Simulation summary

| compound | symmetry | functional | result |
|---|---|---|---|
| CsRbH4N2 | Pm, No. 6 | DFT (PBEsol) | Voigt–Reuss–Hill shear modulus 7.34 GPa; VRH-averaged elastic modulus E 18.73 GPa; ν_VRH 0.276; longitudinal acoustic velocity (polycrystalline average) 2.704 km s⁻¹; transverse elastic wave velocity in the polycrystal 1.505 km s⁻¹ |
| BeCdSn2Sb4 | I-42m, No. 121 | MACE-MPA-0 (machine-learned potential) | Voigt–Reuss–Hill shear modulus 15.67 GPa; VRH-averaged elastic modulus E 42.36 GPa; elastic stiffness coefficient c11 64.41 GPa; elastic stiffness coefficient c12 41.47 GPa; elastic stiffness coefficient c13 40.73 GPa; elastic stiffness coefficient c33 54.54 GPa |
| Ge3C | C2/m, No. 12 | GFN1-xTB (tight binding) | Voigt–Reuss–Hill shear modulus 49.47 GPa; VRH-averaged elastic modulus E 126.7 GPa; ν_VRH 0.280; empirical-model Hv 7.469 GPa; longitudinal acoustic velocity (polycrystalline average) 5.547 km s⁻¹; transverse elastic wave velocity in the polycrystal 3.064 km s⁻¹ |
| SrAgP | P-6m2, No. 187 | PET-OMAD-S (machine-learned potential) | Voigt–Reuss–Hill shear modulus 33.33 GPa; VRH-averaged elastic modulus E 84.15 GPa; elastic stiffness coefficient c11 134.2 GPa; elastic stiffness coefficient c12 54.13 GPa; elastic stiffness coefficient c13 23.58 GPa; elastic stiffness coefficient c33 84.86 GPa |
| LaInAlGe2 | P3m1, No. 156 | PET-OMat-S (machine-learned potential) | Voigt–Reuss–Hill shear modulus 28.56 GPa; VRH-averaged elastic modulus E 73.05 GPa; elastic stiffness coefficient c11 84.70 GPa; elastic stiffness coefficient c12 34.72 GPa; elastic stiffness coefficient c13 41.22 GPa; elastic stiffness coefficient c33 93.28 GPa |
| Ba4RhAsBrCl | P2/m | DFT (PBEsol) | Voigt–Reuss–Hill shear modulus 16.18 GPa; VRH-averaged elastic modulus E 41.32 GPa; maximum zone-centre phonon frequency ω_max of the modelled cell 153.1 1/cm; formation energy referenced to the P2/m phases of Ba4RhAsBr2 and Ba4RhAsCl2 -2.459 meV/atom; ν_VRH 0.277; longitudinal acoustic velocity (polycrystalline average) 3.208 km s⁻¹ |
| LaCoBN | P4/nmm, No. 129 | DFT (PBEsol) | Voigt–Reuss–Hill shear modulus 79.00 GPa; VRH-averaged elastic modulus E 206.5 GPa; elastic stiffness coefficient c11 264.9 GPa; elastic stiffness coefficient c12 153.2 GPa; elastic stiffness coefficient c13 119.6 GPa; elastic stiffness coefficient c33 290.9 GPa |
| LiMgTlO3 | Imm2, No. 44 | MACE-MPA-0+D3(BJ) (machine-learned potential) | Voigt–Reuss–Hill shear modulus 40.95 GPa; VRH-averaged elastic modulus E 107.9 GPa; ν_VRH 0.317; longitudinal acoustic velocity (polycrystalline average) 4.653 km s⁻¹; transverse elastic wave velocity in the polycrystal 2.408 km s⁻¹; Debye temperature derived from elastic moduli 359.6 K |
| SnPbSi6 | P-42m, No. 111 | PET-OMAD-S (machine-learned potential) | Voigt–Reuss–Hill shear modulus 31.65 GPa; VRH-averaged elastic modulus E 82.35 GPa; elastic stiffness coefficient c11 97.83 GPa; elastic stiffness coefficient c12 57.41 GPa; elastic stiffness coefficient c13 52.61 GPa; elastic stiffness coefficient c33 99.25 GPa |
| Mg2Cd2Zn2Te5Se | Pm, No. 6 | PET-OMat-S (machine-learned potential) | Voigt–Reuss–Hill shear modulus 14.95 GPa; VRH-averaged elastic modulus E 39.63 GPa; maximum zone-centre phonon frequency ω_max of the modelled cell 265.5 1/cm; formation energy referenced to the R3m phases of MgCdZnTe3 and MgCdZnSe3 -9.470 meV/atom; ν_VRH 0.326; longitudinal acoustic velocity (polycrystalline average) 3.461 km s⁻¹ |
| Cu2ScAlS4 | I-42m, No. 121 | DFT (PBEsol) | Voigt–Reuss–Hill shear modulus 16.63 GPa; VRH-averaged elastic modulus E 46.84 GPa; elastic stiffness coefficient c11 103.9 GPa; elastic stiffness coefficient c12 91.23 GPa; elastic stiffness coefficient c13 72.45 GPa |
| V2NbMoC3 | R3m, No. 160 | SevenNet-l3i5 (machine-learned potential) | Voigt–Reuss–Hill shear modulus 66.89 GPa; VRH-averaged elastic modulus E 182.0 GPa; elastic stiffness coefficient c11 325.5 GPa; elastic stiffness coefficient c12 166.6 GPa; elastic stiffness coefficient c13 168.3 GPa; elastic stiffness coefficient c33 295.1 GPa |